{"formula": "TlPb3S3F", "sg": "#160", "xc": "r2SCAN with spin-orbit coupling", "Rashba spin-orbit coupling strength at the top of the valence band in r2SCAN [eV Å]": 1.02, "ΔE_valley (VBM, r2SCAN) [meV]": 0.000}
{"formula": "RbHf2AsS3", "sg": "#8", "xc": "r2SCAN with spin-orbit coupling", "Rashba spin-orbit coupling strength at the top of the valence band in r2SCAN [eV Å]": 0.78, "ΔE_valley (VBM, r2SCAN) [meV]": 0.000}
{"formula": "In3AlAs2Te3", "sg": "#8", "xc": "r2SCAN with spin-orbit coupling", "Rashba spin-orbit coupling strength at the top of the valence band in r2SCAN [eV Å]": 0.91, "ΔE_valley (VBM, r2SCAN) [meV]": 0.000}
{"formula": "CuInSnTe4", "sg": "I-4", "xc": "r2SCAN with spin-orbit coupling", "Rashba spin-orbit coupling strength at the top of the valence band in r2SCAN [eV Å]": 0.81, "ΔE_valley (VBM, r2SCAN) [meV]": 0.000}
{"formula": "HfSnO3", "sg": "#160", "xc": "r2SCAN with spin-orbit coupling", "Rashba spin-orbit coupling strength at the top of the valence band in r2SCAN [eV Å]": 0.16, "ΔE_valley (VBM, r2SCAN) [meV]": 0.000}
{"formula": "Pb3InS3Br", "sg": "#160", "xc": "r2SCAN with spin-orbit coupling", "Rashba spin-orbit coupling strength at the top of the valence band in r2SCAN [eV Å]": 0.83, "ΔE_valley (VBM, r2SCAN) [meV]": 0.000}
{"formula": "TlPb2Se2F", "sg": "#156", "xc": "r2SCAN with spin-orbit coupling", "Rashba spin-orbit coupling strength at the top of the valence band in r2SCAN [eV Å]": 1.67, "ΔE_valley (VBM, r2SCAN) [meV]": 0.000}
{"formula": "Pb3InS3I", "sg": "#156", "xc": "r2SCAN with spin-orbit coupling", "Rashba spin-orbit coupling strength at the top of the valence band in r2SCAN [eV Å]": 0.79, "ΔE_valley (VBM, r2SCAN) [meV]": 0.000}
{"formula": "AgInTe2", "sg": "Pmc21", "xc": "r2SCAN with spin-orbit coupling", "Rashba spin-orbit coupling strength at the top of the valence band in r2SCAN [eV Å]": 0.32, "ΔE_valley (VBM, r2SCAN) [meV]": 0.000}
{"formula": "IrSbS", "sg": "#29", "xc": "r2SCAN with spin-orbit coupling", "Rashba spin-orbit coupling strength at the top of the valence band in r2SCAN [eV Å]": 1.04, "ΔE_valley (VBM, r2SCAN) [meV]": 0.000}